Computed values

Formula & Symmetry & Functional & High-frequency dielectric constant ε$_{∞}$ used in the AMSET calculation \\
\hline
Nb$_{3}$O$_{6}$Ti & R$\bar{3}$, #148 & perturbation theory (r2SCAN) & 9.4 \\